Computed values

| Crystal | System | Theory | Remark | Preferred charge state in the p-type limit (Fermi level at the In$_{0.5}$Ga$_{0.5}$As VBM) [e] | Stable charge state for the Fermi level at the In$_{0.5}$Ga$_{0.5}$As conduction band minimum [e] |
|---|---|---|---|---|---|
| interstitial H near the interface of Al2O3 on As-terminated In0.5Ga0.5As(001) | depth 1.2 Å in In$_{0.5}$Ga$_{0.5}$As from interface 2, bottom In$_{0.5}$Ga$_{0.5}$As(001) face (As-terminated) in contact with Al$_2$O$_3$, As coordination 1 at charge +1 and 1 at charge -1 | HISS | one site in one model; shallow levels aren't counted; includes a wider rearrangement of the stack | 1 | -1 |